Simulation summary

* Rh6CuAl5 (Cmmm): PBEsol heat of formation -0.94 eV atom⁻¹
* Fe (111) (Fm-3m), 7.9-Å-thick slab: rMS-RPBEl electronic density of states near the Fermi level (within about 0.2 eV) 1.212 states/eV per atom, spin polarisation in the vicinity of the Fermi level -72.41 %
* InVSe2 (P-6m2): HISS electronic density of states near the Fermi level (within about 0.2 eV) 0.390 states/eV per atom, Fermi-surface average of vF 4.964 10⁵ m/s
* HfTiSi4 (110) (F222), 4.2-Å-thick slab: PBEsol mean distance to the closest neighbouring atom 2.455 Å, separation of the film's two opposite outermost atomic planes 3.045 Å, smallest interatomic separation 2.389 Å
* Hg2Zn4S3Se3 (P1), neutral S self-interstitial (S(i)), 24-atom simulation cell, with respect to the elemental phases: revTPSS (remark: doubtful: it includes the strain energy of another functional's geometry) E_form 1.50 eV
* CsKNa2Se2 (P4mm): HSE06 theoretical band-gap energy 2.83 eV
* TaRuFeAl (F-43m), neutral Fe on the Ta site (FeTa), 32 atoms/cell: LDA net spin magnetization integrated over the cell 3.074 Bohr magnetons, max. atomic spin moment ms 2.538 Bohr magnetons
* Sc2Pd9Te (P4/mmm), Pt substituting for Pd (site 4 of 4), 5.56% Pt: r²SCAN (remark: doubtful) electronic density of states near the Fermi level (within about 0.4 eV) 0.563 states/eV per atom
* H8CdCuO4Cl4 (P-1), substitutional Br on the Cl site (BrCl) (2-fold site), 1 in every 12 substituted: LDA (remark: doubtful: the run may have ended in a false, metastable or unconverged electronic or spin state) net spin magnetization integrated over the cell 0.980 Bohr magnetons
* CdIn2O4 (I41/amd), substitutional Pd on the In site (PdIn), 1 in every 8 substituted: AM05 theoretical widest band gap in the vicinity of the Fermi level 0.841 eV, theoretical E_LUMO − E_HOMO 0.000 eV
* ScZrTi2P2 (I4mm), (100) surface, 3.7 Å film: PBEsol work function Φ 3.58 eV
* MgHf2Ir3 (P4/mmm): r²SCAN+rVV10 electronic density of states near the Fermi level (within about 0.2 eV) 0.383 states/eV per atom